Crystal; Symmetry; Theory; Result
Y₃PdAg; P1̄; r2SCAN; "electron occupation of the 4d subshell per yttrium atom 2.0; yttrium 4d band centre (filled states only, Fermi level at zero) -1.61 eV; electron occupation of the 4d subshell per palladium atom 9.2; palladium 4d band centre (filled states only, Fermi level at zero) -3.70 eV; electron occupation of the 4d subshell per silver atom 9.7; silver 4d band centre (filled states only, Fermi level at zero) -5.07 eV"
CsKCuAs; P21/m; r²SCAN+rVV10; "electron occupation of the 4s subshell per arsenic atom 1.7; occupied As 4s band centre relative to the VBM -10.00 eV; electron occupation of the 4p subshell per arsenic atom 4.6; occupied As 4p band centre relative to the VBM -1.75 eV"